According to r²SCAN, Al8As3Sb5 (space group Pm, #6) has an a-axis length of 5.971 Å, a unit-cell edge length b of 8.478 Å and a cell length c of 8.483 Å.
According to GGA-PBEsol, phosphorus at the selenium position (PSe) (next to 1 Ga and 3 Zn) in AgZn2GaSe4 (space group Pm, #6) (1 in 16) has a substitution energy E_sub of 0.9 eV.
At the r²SCAN level, Ca2Y4AlGaO2 (space group I4/mmm, #139) shows a bulk modulus B_0 of 79 GPa.
According to r²SCAN, the Pd2NiAu3Sn6(1 1 0) surface (space group C2/m, #12) (8.1 Å film) has a surface energy per unit area of 0.9 J m-2.
According to DFT-LDA, germanium at the phosphorus position (GeP) (site 1 of 2) in Ga4P2AsSb (space group P2221, #17) (1 in 8) (remark: doubtful) has a net spin magnetisation per cell of 0.000 Bohr magnetons and a maximum site-projected spin moment of 0.000 Bohr magnetons.
At the HSEsol level, the antimony oxysulfide(1 1 0) surface (space group Cmc21, #36) (3.7 Å film) shows an electron affinity (EA) of 3.9 eV.
At the r²SCAN level, FeCo3Rh4As8 (space group Cm) shows an enthalpy of formation of -0.3 eV/atom.
According to r²SCAN, iridium monoboride (space group Pnma, #62) has an electronic DOS in a window of about ±0.2 eV centered on the Fermi energy of 0.105 states/eV per atom.
At the GGA-PBEsol level, cadmium at the indium position (CdIn) (site 2 of 7) in In7P6As (space group R3m, #160) (1 in 21) shows a substitution energy E_sub of 0.9 eV.
According to DFT-LDA, Y5MoWS12 (space group C2, #5) (remark: doubtful: a missing or small moment may come from starting with too little spin, or none) has an electronic DOS in a window of about ±0.4 eV centered on the Fermi energy of 0.284 states/eV per atom.
At the PET-OMat-S+D3(BJ) (machine-learned potential) level, bromine at the selenium position (BrSe) (site 3 of 5) in TiSn4S5Se5 (space group P3m1, #156) (1 in 15) shows a substitution energy E_sub of -0.6 eV.
According to HSE, neutral antisite sulfur on the cadmium sublattice (SCd) (next to 1 S and 3 Se) in Cd5ZnS2Se4 (space group P31m, #157) (36-atom cell) has a computed largest eigenvalue gap in the neighborhood of the Fermi level of 1.219 eV, a computed E_LUMO − E_HOMO of 1.219 eV, a net spin magnetisation per cell of 2 Bohr magnetons and a maximum site-projected spin moment of 0.630 Bohr magnetons.
According to r²SCAN+D3(BJ)-ATM, a sheet of Li2TeCl6 (space group P-31m) (1 layer) has a hole eff. mass (directional harmonic avg.) of 2.918 m_0.
At the GGA-PBEsol level, the InGeGaTe3(11-20) surface (space group P3m1, #156) (4.2 Å film) shows an ionization potential of 5.0 eV.
At the HSE level, a neutral Ta vacancy (site 2 of 7) in Ta7NbN4 (space group P3m1) (48-atom cell) shows an electronic DOS in a window of about ±0.4 eV centered on the Fermi energy of 0.350 states/eV per atom.
At the HSE level, a film, in (110) orientation, of Mg4AgIn5 (about 9 Å thick) shows a computed band-gap energy of 0.0 eV.
At the r²SCAN level, a neutral Ga interstitial in CsGaS3 (space group P21/c) (40-atom cell) shows a net spin magnetisation per cell of 1 Bohr magnetons and a maximum site-projected spin moment of 0.204 Bohr magnetons.
According to HSE, the Ir3PtAl4(1 1 0) surface (space group P4/mmm, #123) (8.2 Å film) has an electronic DOS in a window of about ±0.2 eV centered on the Fermi energy of 0.355 states/eV per atom.
At the GGA-PBEsol level, Rb3RhF6 (space group P-1, #2) shows an a-axis length of 6.169 Å, a unit-cell edge length b of 6.308 Å and a cell length c of 6.347 Å.
According to r²SCAN, Cu3AgHg2Si2Se4Te4 (space group C2, #5) has a crystal density of 6.260 g cm⁻³, a ⟨d_NN⟩ of 2.475 Å, an a-axis length of 8.451 Å, a unit-cell edge length b of 11.87 Å, a cell length c of 8.371 Å and a cell angle beta (conventional cell) of 90.63 degrees.
At the TASK level, tungsten at the scandium position (WSc) in 2H-ScCuO2 (space group P63/mmc, #194) (12.5% W) shows a net spin magnetisation per cell of 3 Bohr magnetons and a maximum site-projected spin moment of 2.316 Bohr magnetons.
At the r²SCAN level, Mg3Pt3In2 (space group P63/mcm, #193) shows an a-axis length of 7.874 Å and a cell length c of 5.601 Å.
At the GGA-PBEsol level, the Ni6Cu5Al(0 0 1) surface (space group Immm, #71) (10.7 Å film) shows a work function φ of 4.9 eV.
According to WC, NaBa2O6I (space group Fm-3m) has an enthalpy of formation of -1.9 eV/atom.
At the r²SCAN level, La4Pd3Rh (space group Cm, #8) shows a shear sound speed (polycrystalline) of 1.518 km s⁻¹ and a θ_D from elastic constants of 174.4 K.
According to MS-PBEl, a neutral Al vacancy in TiFeNiAl (space group F-43m) (32-atom cell) has an electronic DOS in a window of about ±0.4 eV centered on the Fermi energy of 0.453 states/eV per atom, a spin polarization near E_F of 55.08 %, a net spin magnetisation per cell of 4.998 Bohr magnetons and a maximum site-projected spin moment of 0.773 Bohr magnetons.
At the HSE12+SOC level, MgYPt2 (space group P4/mmm, #123) shows a computed band-gap energy of 0.0 eV.
According to MACE-MPA-0 (machine-learned potential), neutral antisite selenium on the sulfur sublattice (SeS) (site 2 of 3) in Pb4S3Se (space group P2/m, #10) (32-atom cell, from the pure elements) (remark: doubtful: it includes the strain energy of another functional's geometry) has a ΔE_f of 0.0 eV.
According to DFT-LDA, layered perovskite distrontium ruthenate (space group I4/mmm, #139) has an electronic DOS in a window of about ±0.4 eV centered on the Fermi energy of 0.471 states/eV per atom.
According to GGA-PBEsol, fluorite-type PtSn2 has an electronic DOS in a window of about ±0.4 eV centered on the Fermi energy of 0.363 states/eV per atom.
According to GGA-PBEsol, gallium at the nickel position (GaNi) (next to 4 Ni, 4 Pd and 4 Pt) in FePtPd2Ni4 (space group Pmmm, #47) (1 in 16) has an electronic DOS in a window of about ±0.4 eV centered on the Fermi energy of 1.124 states/eV per atom, a spin polarization near E_F of -42.74 % and a maximum site-projected spin moment of 3.001 Bohr magnetons.
According to HSEsol, the (010) surface of PbSbO2I (space group P21/m) (10.6 Å film) (remark: doubtful: it includes the strain energy of another functional's geometry) has a surface energy per unit area of 0.3 J m-2.